{"formula": "rhombohedral FeSiP3O11", "sg": "No. 167", "xc": "r²SCAN+U", "compression modulus [GPa]": 53}
{"formula": "monoclinic C10H8Br2HgN2S2", "sg": "No. 15", "xc": "r²SCAN+rVV10 shifted to the HSE06 gap", "refractive index at 589 nm at 33° to the c axis": 1.86, "refractive index n along [010] at λ = 589 nm": 1.87, "refractive index at 589 nm in a direction 31° from the a axis": 2.09}
{"formula": "orthorhombic CuNiTi", "sg": "No. 62", "xc": "r²SCAN", "NN Cu–Cu separation [Å]": 2.48, "minimum Ti–Ni interatomic distance [Å]": 2.50}
{"formula": "orthorhombic Sn2Zr", "sg": "No. 70", "xc": "r²SCAN", "product of resistivity and electron mean free path along the least favourable axis [×10⁻¹⁶ Ω m²]": 19.3}
{"formula": "tetragonal Hg2Ag2BaO4", "sg": "No. 125", "xc": "HSE", "computed Eg^dir [eV]": 2.46, "computed Eg (with SOC) [eV]": 1.96, "computed minimum direct band gap with spin-orbit coupling [eV]": 2.37}
{"formula": "monoclinic ordered CsBa0.5Sr0.5F3", "sg": "No. 14", "xc": "r²SCAN", "formation energy [eV per atom]": -3.6}
{"formula": "orthorhombic CrGeON", "sg": "No. 26", "xc": "r²SCAN", "minimum Ge–O interatomic distance [Å]": 1.77, "minimum Ge–N interatomic distance [Å]": 1.83, "minimum Cr–N interatomic distance [Å]": 2.03}
{"formula": "La4BiNS2", "sg": "Cmcm", "xc": "r²SCAN+rVV10", "g(EF) [per eV per atom]": 0.45}